Compound & System & Functional & Remark & Minimum segregation energy over all sites, relative to a substitutional site in bulk Ru (negative if bound) [eV] \\
\hline
hcp Ru Σ13 (31-40)[0001] symmetric tilt grain boundary containing Sn & one segregated atom for every 0.83 nm² of boundary & RPBE & the same calculation in r2SCAN missed its lab check & -1.12 \\